DFT-HSE06 predicts that rhombohedral Ca5Y3S8 in R-3m, No. 166 has a bulk modulus in HSE06 of 74 GPa, a shear modulus in HSE06 of 49 GPa and a Young's modulus in HSE06 of 121 GPa.